- TaNb2Mo8 (space group C2/m): r²SCAN+SOC density of states within about 0.4 eV of the Fermi level 0.491 states/eV per atom
- Mg4NiRhPd2Sb4 (space group I222), on the lattice of Mg4NiRhCo2Sb4: HSE06 density of states within about 0.4 eV of the Fermi level 0.357 states/eV per atom
- LaCeCu2Si2 (space group P-6m2): LDA density of states within about 0.4 eV of the Fermi level 1.784 states/eV per atom, spin polarisation near the Fermi level 21.52 %, largest spin moment on one atom 0.312 μB
- Ca4Ir4Ga2SiGe (space group I4mm): r²SCAN+SOC density of states within about 0.4 eV of the Fermi level 0.403 states/eV per atom
- CaCoIn (space group Pnma), under 1.5 GPa: PBEsol density of states within about 0.4 eV of the Fermi level 0.966 states/eV per atom
- ScPd4ZnGa2 (space group I-4m2): r²SCAN density of states within about 0.4 eV of the Fermi level 0.322 states/eV per atom, energy relative to the P4/mmm order with 100% unlike pairs -8.596 meV/atom
- Mo4CrW5Co2 (space group C2/m): LDA density of states within about 0.4 eV of the Fermi level 1.253 states/eV per atom
- Mo2WPt6Cu3 (space group Cmmm), (001)-plane biaxial strain: +2%, cell clamped out of plane: r²SCAN+SOC density of states within about 0.4 eV of the Fermi level 0.543 states/eV per atom